| Crystal | Symmetry | Theory | Result |
|---|---|---|---|
| Ge₃Sb₂Se₃Te₃ | Cm | DFT (r2SCAN) | mean interatomic distance between selenium and its 2 nearest neighbouring atoms 2.709 angstrom |
| Ge₃Sb₂SeS₂Te₃ | Cm | DFT (r2SCAN) | mean interatomic distance between selenium and its 2 nearest neighbouring atoms 2.713 angstrom; mean interatomic distance between sulfur and its 2 nearest neighbouring atoms 2.535 angstrom |
| TeSe₅ | P1 | PBE+D3(BJ) | mean interatomic distance between selenium and its 2 nearest neighbouring atoms 2.498 angstrom |
| Ge2Se3S | C2 | DFT (PBEsol) | mean interatomic distance between selenium and its 2 nearest neighbouring atoms 2.373 angstrom; mean interatomic distance between sulfur and its 2 nearest neighbouring atoms 2.241 angstrom |